Compound, Space group, Case, Functional, Remark, Hafnium-177 hyperfine interaction tensor eigenvalue closest to zero [MHz], ¹⁷⁷Hf principal hyperfine coupling constant (middle by magnitude) [MHz], Largest-magnitude principal value of the ¹⁷⁷Hf hyperfine tensor [MHz]
aluminum nitride, -, "Hf_Al-Zn_Al pair, charge -1, spin 1/2, about Cs symmetry, nucleus: Hf with 5 N at 2.04 to 2.90 Å, part of the defect and with the most spin", HSE06 hybrid DFT, "hardly checked against measurements for such a metal; the orbital term is left out, and may be large; the isotropic part lacks core polarization", 66.3, 70.9, 140
α-alumina, -, "Hf_Al-Va_Al pair, charge +1, spin 3/2, about C1 symmetry, nucleus: Hf with 6 O at 1.92 to 2.25 Å, part of the defect, 4.34 Å from the atom with the most spin", HSE06 hybrid DFT, the ground state is unsure; the isotropic part lacks core polarization, -0.35, -0.49, -0.59
m-hafnium oxide, -, "Os_Hf, charge +2, spin 1, about C1 symmetry, nucleus: Hf with 7 O at 2.02 to 2.23 Å, 3.44 Å from the atom with the most spin", HSE06 hybrid DFT, hardly checked against measurements for such a metal; the isotropic part lacks core polarization, 7.26, 7.62, 10.0
HZO, "Pc, #7", "C_O-F_O pair, polar orthorhombic phase, Hf and Zr in alternate (001) planes, charge -2, spin 1/2, on the O site with 1 Hf and 2 Zr at a mean 2.11 Å and the O site with 2 Hf and 2 Zr at a mean 2.19 Å, about C1 symmetry, nucleus: Hf with 7 O at 2.03 to 2.26 Å, 3.38 Å from the atom with the most spin", HSE06 hybrid DFT, hardly checked against measurements for such a metal; the isotropic part lacks core polarization, 28.0, 30.3, 30.8
HfSiO4, I41/amd, "F on O's site next to a vacancy of Hf, charge 0, spin 1/2, about C1 symmetry, nucleus: Hf with 8 O at 1.97 to 2.39 Å, 2.39 Å from the atom with the most spin", HSE06 hybrid DFT, this charge is never the stable one; the isotropic part lacks core polarization, -10.2, -10.6, -11.7
hexagonal lanthanum oxide, -, "Hf_La-Va_La pair, charge -1, spin 1/2, about C1 symmetry, nucleus: Hf with 6 O at 2.07 to 2.15 Å, part of the defect, 3.37 Å from the atom with the most spin", HSE06 hybrid DFT, this charge is never the stable one; not fully relaxed; the isotropic part lacks core polarization, -11.4, -13.2, -14.5